DFT results

According to PET-OMat-S (machine-learned potential), hexagonal Hf4C2SbP (space group P-6m2) has a ΔHf of -1.0 eV per atom. At the r2SCAN meta-GGA level, cubic SrBa2SO6 (space group Fm-3m) (at p = 4.5 GPa) (remark: without LO-TO splitting) shows a top zone-centre optical mode of 776 cm^-1. At the r2SCAN meta-GGA level, rhombohedral CrZr2N (space group R-3m) shows a mean atomic volume of 17 A^3/atom. At the revTPSS level, TiPdCuAu (space group I-4m2) (remark: doubtful: it includes the strain energy of another functional's geometry) shows a ΔHf of -0.4 eV per atom. At the AM05 level, rhombohedral Mo2VHf2 (space group R-3m) (+3.6% axial strain in the [11-20] direction) shows a N(E) within ~0.2 eV of EF of 1.114 states/eV per atom. According to HSE06 hybrid DFT, NiCu2Si (space group I4/mmm) has a stiffness matrix element C44 of 76.39 GPa. According to HISS, trigonal ordered Sn0.5Ge0.5 (space group P3m1) has a mean atomic volume of 28 A^3/atom. At the optPBE-vdW level, RbSnInCl6 (space group P312) shows a mean atomic volume of 33 A^3/atom. According to r2SCAN meta-GGA, tetragonal Co4Mo (space group I4/m) has a N(E) within ~0.2 eV of EF of 0.793 states/eV per atom, a spin polarisation near the Fermi level of -74.81 % and a largest local magnetic moment (spin contribution) of 1.578 μ_B. According to HSE06 hybrid DFT, InGa2N2As (space group Imm2) has a mean atomic volume of 16 A^3/atom. According to AK13, CsRb2TlCl4 (space group P2/m) (remark: doubtful) has an electron band mass of 1.89 m₀. According to DFT-LDA, LiLuPtSn (space group F-43m) has a ΔHf of -1.0 eV per atom.